DFT results

Al2 Ga1 Hf3 Ni1 Pd2 [Amm2]
functional: hybrid DFT (HSE06)
remark: doubtful: it includes the strain energy of another functional's geometry
formation energy: -0.80 eV/atom

Al3 Ga1 N2 P2 [P3m1]
functional: PET-OMAD-S (machine-learned potential)
shear modulus (Hill average): 49.49 GPa
Young's modulus (Hill average): 129.2 GPa
elastic constant C11: 162.4 GPa
elastic constant C12: 75.80 GPa
elastic constant C13: 74.11 GPa
elastic constant C33: 234.7 GPa

Ag3 Pt1 [R-3m], (11-20) slab, 5.6 Å film
functional: WC
remark: doubtful: it includes the strain energy of another functional's geometry
surface energy: 1.66 J/m2

Cu2 O2 Sr1 [I41/amd], substitutional Rh impurity at the Cu site (Rh_Cu), 1 in 12
functional: DFT (PBEsol)
remark: doubtful: it relaxed to a cell whose proportions differ from the given one's by over 8%
substitution energy: 1.65 eV

Mn1 Pd1 Pt4 [C2/m]
functional: BLYP
remark: not the ground state; doubtful: it includes the strain energy of another functional's geometry
formation energy: -0.15 eV/atom

Ca2 Ni1 O4 [Fd-3m]
functional: DFT (PBEsol)
volume: 13.1 Å³/atom

In6GaPAs6 [Imm2], Mg substituting for In (site 4 of 6), 1 in 12
functional: DFT (r2SCAN)
lattice constant a: 4.231 Å
lattice constant b: 4.225 Å
lattice constant c: 42.45 Å
mean distance from the doped site to its 4 nearest neighbours: 2.598 Å
change in volume per atom: -0.512 %

Ag1 In2 Ni1 [Imm2], (010) slab, 10.8 Å film
functional: mBEEF
remark: doubtful: the cell's symmetry or starting geometry may have kept it from a lower structure
work function: 4.30 eV

rubidium nickel tribromide [P63/mmc], (11-20) slab, 14.5 Å film
functional: HSEsol
remark: not the ground state
net magnetic moment: 0.40 μB/atom

Sn2 Ta1 [I4/mcm], (101) slab, 8.6 Å film
functional: MS-PBEl
work function: 4.24 eV

N2 Nb3 [R-3c]
functional: DFT (PBEsol)
formation energy: -1.16 eV/atom

Zr5Sb3Se [P63/mcm], neutral Se interstitial, 36-atom cell, from the pure elements
functional: r2SCAN+SOC
remark: doubtful: it includes the strain energy of another functional's geometry
formation energy: 2.93 eV

Co2 Hf1 P2 [P-3m1], neutral N interstitial defect (N_i), 30-atom cell
functional: hybrid DFT (HSE06)
density of states within about 0.4 eV of the Fermi level: 0.418 states/eV per atom

SnGe3 [R-3m], neutral Ge-on-Sn antisite, 32-atom cell
functional: DFT (r2SCAN)
density of states within about 0.4 eV of the Fermi level: 0.058 states/eV per atom

Mg1 Pd1 Pt6 [Fm-3m], neutral Pt-on-Pd antisite (Pt_Pd), 32-atom cell, from the pure elements
functional: PET-OMat-S (machine-learned potential)
formation energy: 0.03 eV

Mo2VO6 [P42/mnm], (001) surface, 12.5 Å film
functional: DFT (PBEsol)
work function: 3.97 eV

Te8 Ti3 Zr1, 2D form
functional: hybrid DFT (HSE06)
remark: doubtful
calculated widest gap near the Fermi level: 0.212 eV
calculated gap between filled and empty levels: 0.212 eV

iron tetranitride [P-1]
functional: MACE-MPA-0 (machine-learned potential)
formation energy: 0.57 eV/atom

Ag8 Au1, (110)-oriented film, about 12 Å thick ({100} on the underlying cubic axes), with In for the outermost Ag
functional: DFT (LDA)
density of states within about 0.2 eV of the Fermi level: 0.367 states/eV per atom

Au1 Bi1, (001)-oriented film, about 12 Å thick
functional: hybrid DFT (HSE06)
work function: 4.50 eV

Cd1 Sn4 Te5 [I4/mmm], (100) slab, 8.8 Å film
functional: BEEF-vdW
electron affinity: 4.24 eV

F1 Ga1 S1 [Pnnm]
functional: rVV10
mean electron effective mass: 0.31 m_e

Ga1 In2 N5 Sc2 [Immm], neutral vacant N site (Va_N) (next to 4 In and 2 Sc), 30-atom cell, from the pure elements
functional: DFT (PBEsol)
formation energy: 2.07 eV

tellurium [Pm-3m], (001) slab, 9.5 Å film
functional: DFT (r2SCAN)
surface energy: 0.17 J/m2

ScAlO3 perovskite [Pnma], As substituting for Al, 1 in 8
functional: TASK
calculated widest gap near the Fermi level: 3.256 eV
calculated gap between filled and empty levels: 3.256 eV

titanium orthosilicate [P-421m]
functional: SevenNet-0 (machine-learned potential)
volume: 9.3 Å³/atom

Ge1 O7 Sc2 Si1 [Imma]
functional: DFT (PBEsol)
volume: 9.6 Å³/atom

Ni1 Rh2 [Pmmn], (010) slab, 9.2 Å film
functional: hybrid DFT (HSE06)
remark: doubtful
work function: 4.67 eV

As3 Cs4 Mg2 P1 Pb2 [Fmm2]
functional: hybrid DFT (HSE06)
calculated band gap: 0.00 eV

Co1 Rh1 Sn1 Ti1 [F-43m], (110) slab, 4.4 Å film
functional: rVV10
remark: not the ground state
net magnetic moment: 0.00 μB/atom

Ag2 Cl6 In1 Na1 [R3], substitutional Cd impurity at the In site (Cd_In), 1 in 4
functional: DFT (PBEsol)
remark: doubtful
net spin moment of the cell: 0.185 μB
largest spin moment on one atom: 0.023 μB

YWN3 [C2/m], (010) surface, 3.6 Å film
functional: r2SCAN+SOC
surface energy: 1.20 J/m2